First-principles data

1. (001)-oriented polar orthorhombic Hf0.5Zr0.5O2 (space group Pca2_1) between short-circuited tantalum-terminated TaN(111) electrodes, 8 cation planes thick, ordered alloy, rock-salt TaN strained to fit the film, abrupt single-domain model, polarization counted from cubic fluorite, with 1/2 N added for each outermost cation at its top interface, polarized toward the top interface, planes counted from the interface that the polarization points away from: r²SCAN+rVV10 (remark: not checked against measurements; an electrode reconstructed; the film became distorted at an interface) local cation–anion polar displacement normal to the interface at cation plane 2 0.27 angstrom, local cation–anion polar displacement normal to the interface at cation plane 3 0.28 angstrom, local cation–anion polar displacement normal to the interface at cation plane 4 0.29 angstrom, local cation–anion polar displacement normal to the interface at cation plane 5 0.28 angstrom, local cation–anion polar displacement normal to the interface at cation plane 6 0.28 angstrom, local cation–anion polar displacement normal to the interface at cation plane 7 0.15 angstrom
2. WSe2, recoiling Se atom, 2H polytype, bonded to 3 W, 150-atom cell at 0 K, at r2SCAN+rVV10's lattice, kicked along [-1 0.24 0.76 0.03], 38° from pointing at a bonded neighbour, on a line that passes 1.0 Å from the Se atom 3.1 Å ahead, one trajectory after a recoil of 27.1 eV: RPBE on r²SCAN geometries (remark: not checked against measurements) excess potential energy ΔE_pot over the pristine lattice at the trajectory's highest-energy snapshot 19.34 eV